Ga2Mn2Sc2C (010) (C2/m), 6.6 Å thin film by HSE06 => calculated electronic band gap 0.00 eV
γ-Ti3O5, substitutional Cd impurity at the Ti site (site 1 of 2), 1 of 12 replaced by HSE06 (remark: doubtful: the cell isn't fully relaxed) => average DOS within approximately ±0.4 eV of the Fermi level 0.081 states/eV per atom
Zn2Cd3S5 (100) (Imm2), 5.9 Å thin film by r²SCAN+D3(BJ) => electron affinity 3.76 eV
Al2TiSr3O9 (P-3m1), neutral vacant Sr site (site 2 of 2), 45-atom host supercell, chemical potentials taken from the elemental phases by PBEsol => energy of formation 9.40 eV